Calculations on Y,Ta-codoped polar orthorhombic HfO₂ (Pca2₁) with 6.25% Y and 6.25% Ta on the cation sites (fully relaxed Hf₂₈Y₂Ta₂O₆₄ supercell, one special quasi-random structure) with r2SCAN meta-GGA (remark: not checked against measurements) yield a bulk modulus K (VRH) of 215 GPa and a G_VRH of 114 GPa. With r2SCAN meta-GGA, we obtain for gadolinium-doped ZrO₂ in the polar Pca2_1 phase, Gd on 18.8% of cation sites with compensating V_O on 4.69% of O sites (fully relaxed Zr₂₆Gd₆O₆₁ supercell, one special quasi-random structure) (remark: not checked against measurements; the polar phase is strongly distorted; a more distorted form of the stress-free polar phase is lower) a bulk modulus K (VRH) of 187 GPa and a G_VRH of 78 GPa. Calculations on tetragonal (P42/nmc) ZrO2 with Te on 3.12% of the cation sites (stress-free, one quasi-random Zr31TeO64 cell) with r²SCAN+rVV10 (remark: not checked against measurements) yield a bulk modulus K (VRH) of 182 GPa and a G_VRH of 74 GPa. Calculations on HfO₂ in the tetragonal P42/nmc phase with 18.8% cerium substitution on the cation sublattice (fully relaxed Hf₂₆Ce₆O₆₄ supercell, one special quasi-random structure) with r²SCAN+rVV10 (remark: not checked against measurements; the tetragonal cell is distorted, and is tetragonal only on average) yield a bulk modulus K (VRH) of 221 GPa and a G_VRH of 71 GPa. Calculations on P21/c monoclinic ZrO₂ with 12.5% La and 6.25% Ce cation-site substitution and 3.12% compensating O-site vacancies (fully relaxed Zr₂₆La₄Ce₂O₆₂ supercell, one special quasi-random structure) with r²SCAN+rVV10 (remark: not checked against measurements) yield a bulk modulus K (VRH) of 164 GPa and a G_VRH of 75 GPa. Calculations on Pca2₁ Hf₀.₂₅Zr₀.₇₅O₂ with 3.12% Ce on the cation sites (fully relaxed Zr₂₄Hf₇CeO₆₄ supercell, one special quasi-random structure) with DFT-LDA (remark: not checked against measurements) yield a bulk modulus K (VRH) of 226 GPa and a G_VRH of 110 GPa. Calculations on polar orthorhombic (Pca21) Hf0.5Zr0.5O2 with Al on 3.12% of the cation sites, Ga on 3.12% of the cation sites and compensating vacancies on 1.56% of the O sites (stress-free, one quasi-random Hf15Zr15AlGaO63 cell) with GGA-PBEsol (remark: not checked against measurements) yield a bulk modulus K (VRH) of 193 GPa and a G_VRH of 84 GPa. With r2SCAN meta-GGA, we obtain for polar orthorhombic (Pca21) HfO2 with Lu on 12.5% of the cation sites and Ta on 12.5% of the cation sites (stress-free, one quasi-random Hf24Lu4Ta4O64 cell) (remark: not checked against measurements) a bulk modulus K (VRH) of 207 GPa and a G_VRH of 111 GPa. Calculations on Y:HfO₂ (polar Pca2_1, 12.5% cation substitution, dopants clustered on adjacent sites, compensating vacancies on 3.12% of O sites) (relaxed lattice, Hf₂₈Y₄O₆₂ simulation cell) with DFT-LDA (remark: not checked against measurements) yield a bulk modulus K (VRH) of 230 GPa and a G_VRH of 98 GPa. With r2SCAN meta-GGA, we obtain for polar orthorhombic (Pca21) HfO2 with N on 1.56% of the anion sites and F on 1.56% of the anion sites (stress-free, Hf32O62NF cell) (remark: not checked against measurements) a bulk modulus K (VRH) of 223 GPa and a G_VRH of 117 GPa. Calculations on aluminum-doped Hf₀.₇₅Zr₀.₂₅O₂ in the polar Pca2_1 phase, Al on 12.5% of cation sites with compensating V_O on 3.12% of O sites (fully relaxed Hf₂₁Zr₇Al₄O₆₂ supercell, one special quasi-random structure) with r²SCAN+rVV10 (remark: not checked against measurements; uncertain, as one strain is very soft) yield a bulk modulus K (VRH) of 174 GPa and a G_VRH of 85 GPa. With GGA-PBEsol, we obtain for polar orthorhombic (Pca21) HfO2 with Sc on 9.38% of the cation sites and P on 9.38% of the cation sites (stress-free, one quasi-random Hf26Sc3P3O64 cell) (remark: not checked against measurements) a bulk modulus K (VRH) of 160 GPa and a G_VRH of 77 GPa. With r²SCAN+rVV10, we obtain for (Y,Si):HfO₂, tetragonal P42/nmc, 6.25% Y plus 3.12% Si cation-site substitution with compensating vacancies on 1.56% of O sites (fully relaxed Hf₂₉Y₂SiO₆₃ supercell, one special quasi-random structure) (remark: not checked against measurements) a bulk modulus K (VRH) of 204 GPa and a G_VRH of 66 GPa. With r²SCAN+rVV10, we obtain for polar orthorhombic (Pca21) Hf0.5Zr0.5O2 with C on 3.12% of the cation sites (stress-free, one quasi-random Zr16Hf15CO64 cell) (remark: not checked against measurements) a bulk modulus K (VRH) of 211 GPa and a G_VRH of 107 GPa. Calculations on lead-doped Hf₀.₅Zr₀.₅O₂ in the polar Pca2_1 phase, Pb on 3.12% of cation sites with compensating V_O on 1.56% of O sites (fully relaxed Zr₁₆Hf₁₅PbO₆₃ supercell, one special quasi-random structure) with HSE06 hybrid DFT (remark: not checked against measurements) yield a bulk modulus K (VRH) of 200 GPa and a G_VRH of 106 GPa. With HSE06 hybrid DFT, we obtain for polar orthorhombic (Pca21) HfO2 with Bi on 6.25% of the cation sites and compensating vacancies on 1.56% of the O sites (stress-free, one quasi-random Hf30Bi2O63 cell) (remark: not checked against measurements) a bulk modulus K (VRH) of 199 GPa and a G_VRH of 106 GPa.